Computed values

formula  space group  method  result
RbSn2Cl5  I4/mcm  HSEsol  calculated direct band gap 3.78 eV; calculated SOC-corrected band gap 3.66 eV; ρ 3.66 g/cm³; decomposition energy ΔE<sub>d</sub> (compound minus competing phases) -15 meV per atom
cubic CaGeO3 perovskite  Pm-3m  HSE06  calculated direct band gap 3.93 eV